Simulation summary

Au2Pb on ZnO(0001) | r²SCAN with HSE06 band edges (remark: this method failed its lab check) | n-type Schottky barrier height: -0.03 eV | p-type Schottky barrier height: 2.53 eV
antifluorite Rh2P(111)/apatite Ca5P3O12F(11-20) | r²SCAN+rVV10 with HSE06 band edges (remark: this method failed a lab check: a barrier's change between two metals on one substrate) | n-type Schottky barrier height: 4.09 eV | p-type Schottky barrier height: 3.45 eV
TiN/H-terminated diamond(111) metal-semiconductor junction | r²SCAN with HSE06 band edges (remark: this method failed its lab check) | n-type Schottky barrier height: 3.91 eV | p-type Schottky barrier height: 1.39 eV
fluorite-type NiSi2(111)/orthorhombic AlTaO4(010) | r²SCAN+rVV10 with HSE06 band edges (remark: this method failed a lab check: a barrier's change between two metals on one substrate) | n-type Schottky barrier height: 0.30 eV | p-type Schottky barrier height: 4.68 eV